First-principles data

Compound & Symmetry & Case & Theory & Remark & log₁₀[Φ/(atoms m⁻¹ s⁻¹)] at 100 °C & log₁₀[Φ/(atoms m⁻¹ s⁻¹)] at 400 °C & log₁₀[Φ/(atoms m⁻¹ s⁻¹)] at 800 °C \\
\hline
TiAl & P4/mmm, no. 123 & Br diffusing interstitially, fastest diffusion direction [001], 1 bar Br$_{2}$, dilute limit assumed, compound formation neglected & RPBE + harmonic transition-state theory on rescaled r2SCAN geometries and vibrations & not checked against measurements; run without spin, though r2SCAN would give the crystal moments & -57.8 & -24.1 & -8.4 \\